DFT results

LAK predicts that In2HfSiO7 (space group Cm) (remark: doubtful: it includes the strain energy of another functional's geometry) has a formation energy referenced to the C2/m phases of In2Hf2O7 and In2Si2O7 of 6.400 meV atom⁻¹.